compound & space group & method & result \\
\hline
TmTe2 & P4/nmm & r²SCAN+rVV10 & interband ε2 (3 eV) 11; interband ε2 (5 eV) 12 \\
Pd2GeAs & Pmc21 & DFT (r2SCAN) & interband ε2 (3 eV) 14; interband ε2 (5 eV) 8.2 \\
tetragonal CuPd$_{5}$Sc$_{4}$ & P4/mmm, No. 123 & DFT (r2SCAN) & interband ε2 (3 eV) 6.6; interband ε2 (5 eV) 12 \\
cubic InCuCoHf & F-43m, No. 216 & DFT (r2SCAN) & interband ε2 (0.5 eV) 48; interband ε2 (0.75 eV) 45; interband ε2 (1 eV) 41; interband ε2 (1.25 eV) 41; interband ε2 (1.5 eV) 23; interband ε2 (2 eV) 15 \\
CaRu2PN & Cmcm & DFT (r2SCAN) & interband ε2 (3 eV) 13; interband ε2 (5 eV) 5.1 \\
cubic Ni$_{6}$Dy$_{3}$Si$_{2}$ & Im-3m, No. 229 & DFT (r2SCAN) & interband ε2 (0.5 eV) 86; interband ε2 (0.75 eV) 60; interband ε2 (1 eV) 28; interband ε2 (1.25 eV) 23; interband ε2 (1.5 eV) 36; interband ε2 (2 eV) 27 \\
Y2PtCu & Pmc21 & DFT (r2SCAN) & interband ε2 (0.5 eV) 73; interband ε2 (0.75 eV) 56; interband ε2 (1 eV) 39; interband ε2 (1.25 eV) 29; interband ε2 (1.5 eV) 22; interband ε2 (2 eV) 12 \\
tetragonal In$_{5}$NiSc & P4/mmm, No. 123 & DFT (r2SCAN) & interband ε2 (0.5 eV) 37; interband ε2 (0.75 eV) 35; interband ε2 (1 eV) 34; interband ε2 (1.25 eV) 33; interband ε2 (1.5 eV) 34; interband ε2 (2 eV) 30 \\